Calculated properties

crystal; space group; case; method; remark; result
Cu3Al; Pmmn, No. 59; a < b setting; r2SCAN + defect scattering theory; not checked against measurements; "ρ_0 per at.% excess Cu (dilute limit, Cu_Al antisites) 2.77 uOhm cm; ρ₀ per at.% excess Al (dilute, Al on the Cu 4e site) 2.52 uOhm cm"
the reaction IrH(PF3)4(g) + 6 H2(g) + 11/3 NH3(g) → Ir(s) + 11/6 N2(g) + 4 PH3(g) + 12 HF(g); -; -; optB88-vdW//rev-vdW-DF2; this method missed its lab check, putting depositions too far uphill; "electronic energy change of the reaction, ΔE 10.98 eV; reaction Gibbs energy at 200 °C with all gaseous species at partial pressures of 1 bar 4.99 eV; reaction Gibbs energy at 300 °C with all gaseous species at partial pressures of 1 bar 3.82 eV; reaction Gibbs energy at 400 °C with all gaseous species at partial pressures of 1 bar 2.66 eV"
Si-terminated IrSi(011) slab (axes b < a < c) carrying adsorbed C2H2; -; -; rev-vdW-DF2; -; "nearest-neighbour C_ads–Si_surf distance 1.88 Å; nearest-neighbour C_ads–Ir_surf distance 2.26 Å; intramolecular C–H bond length of the adsorbed species 1.10 Å; d_C–C of the adsorbed species 1.42 Å"
alpha-quartz SiO2; P3221; Pd on Si's site; r2SCAN with HSE06 band edges; "less sure for a partly filled d or f shell; the host's gap may be too narrow"; "trap level E_t − E_v (1+/0) 1.37 eV; donor ionization energy (1+/0) 6.42 eV; acceptor ionization energy (0/1−) 3.12 eV; trap depth E_c − E_t (0/1−) 4.68 eV; trap level E_t − E_v (1−/2−) 5.40 eV; trap depth E_c − E_t (1−/2−) 2.39 eV"
fluorinated bixbyite In2O3(111), with 10.1 F per nm²; -; etch step *InF4 + *O + HF(g) + HF(g) → *InF4-F + *O-H + HF(g) (HF splitting its H-F bond over InF4 and O, with a second HF as the proton's relay), 1.78 nm² cell; RPBE//r2SCAN+rVV10; "not checked against measurements; a barrierless path may exist; a higher saddle may lie on the way; the saddle covers only a later part of the step; the saddle covers only part of the step; the saddle may be that of another motion; the surface has many forms, and lower ones may exist"; reverse barrier from the adsorbed products 0.53 eV
BaTiO3 in its perovskite form; -; (111) film at 0% biaxial strain, space group Cm, pseudocubic axes a ≤ b ≤ c, single domain at 0 K and fixed strain; r2SCAN+rVV10 with PBEsol's Born charges and ε∞; "this method missed its lab check; functionals give different space groups; the cell is polar, so this may be a frozen ferroelectric's response; r2SCAN+rVV10 missed a lab check of how strain shifts anatase's soft mode"; "field-induced polarization perpendicular to the film at 1 MV/cm, for the softer field polarity 5.85 μC/cm²; electrostatic energy density stored at 1 MV/cm in the dielectrically softer direction along the film normal 3.09 J/cm³"
CH3CH2CH2C(ads) on Pt(111); -; -; rev-vdW-DF2; -; "net Bader charge of the adsorbate -0.02 e; work-function difference between the surface with and without the adsorbate, one adsorbate per 1.29 nm² -0.59 eV; highest harmonic wavenumber of the adsorbate 3008 cm-1"
single calcium adatom on a suspended hexagonal SiO2 bilayer without defects; -; -; rev-vdW-DF2 on r2SCAN+rVV10 geometries; the same calculation in r2SCAN+rVV10 missed its lab check; "maximum binding energy over all sites, relative to the free atom (positive = bound) 0.45 eV; transition-state energy for penetration relative to the free atom 1.08 eV"
beta-Si3N4; -; C–Hf complex (C_Si–Hf_Si), charge -3, C1 symmetry, local vibrational mode: the 2nd highest of 2 found about its light atoms; r²SCAN; "the defect has a further local mode, which wasn't calculated; may lie within the host's longitudinal optical band"; "¹²C→¹³C isotope shift of the harmonic frequency for the defect's C atom -19.5 cm-1; harmonic wavenumber shift Δν for ¹⁵N-for-¹⁴N substitution at one nitrogen atom 1.43 Å from the defect's carbon -13.2 cm-1"
vacancy-compensated Mg-doped HfO2 in the antipolar Pbca structure, 3.12% Mg on cation sites, 1.56% V_O on O sites; -; +1% biaxial strain relative to the polar phase's (111) plane, lowest-energy orientation for this phase, one Hf31MgO63 SQS cell; HSE06 on r2SCAN+rVV10 geometries; not checked against measurements; "E_HOMO − E_HOMO(polar Pca2_1 film), anion-aligned -0.08 eV; conduction-band-minimum shift from the polar Pca21 film's value, anion-aligned 0.00 eV"
Sr-doped, O-deficient tetragonal HfO2 (P42/nmc) with Sr on 3.12% of cation sites and compensating vacancies on 1.56% of O sites; -; -2% biaxial strain relative to the polar phase's (001) plane, lowest-energy orientation for this phase, one Hf31SrO63 SQS cell; r²SCAN; "the same calculation in r2SCAN+rVV10 missed its lab check; the tetragonal cell is distorted, and is tetragonal only on average"; energy above the polar Pca2_1 film 48.6 meV per formula unit
β-Ga2O3 (C2/m) with substitutional Ge_Ga at a concentration of 3.2×10²¹ cm⁻³ (8.33% of Ga sites); -; r2SCAN cell dimensions of the dopant-free crystal, periodic neutral dopants on 4-coordinate sites with O ligands, local point group m, spin-orbit effects excluded; TASK on r2SCAN geometries; "the same calculation in HSE06 missed its lab check; another form is close in energy, and other methods may prefer it"; "computed Δ(E_C − E_V) of the pristine host with the same density n of jellium-compensated electrons -0.112 eV; absorption-edge upshift ΔE (undoped host + jellium, same electron concentration n) 1.733 eV; electron effective mass from the plasma frequency (undoped host in jellium, same n) 0.593 m_0; unscreened free-carrier plasma energy of the undoped crystal with as many electrons and a uniform neutralising background 2.72 eV"